DFT results

formula  system  theory  remark  average reaction energy from zero to this coverage [eV]
Ge(100)-(2×1), with one Cl on each dimer atom, after adsorbing 18.8 O per nm²  reaction H2O(g) → O(surface) + H2(g), 1.28 nm² cell  r2SCAN+rVV10  this method missed its lab check on metals; a rebuilt layer, which a real surface needn't reach  -0.07
I-covered Au(100) at a coverage of 11.9 I atoms/nm², starting from the clean surface  reaction HI(g) → I(surface) + 1/2 H2(g), 1.34 nm² surface cell  rev-vdW-DF2//r2SCAN+rVV10  r2SCAN+rVV10 missed its lab check; a lower structure may exist; a rebuilt layer, which a real surface needn't reach  -0.74